r2SCAN+U run on Mn₃Cr₂Ti(PO₄)₆ [P1] finished: phosphorus 3p occupation number per atom = 1.0, occupied P 3p band center relative to the valence band maximum = -6.82 eV, oxygen 2p occupation number per atom = 5.0, occupied O 2p band center relative to the valence band maximum = -4.65 eV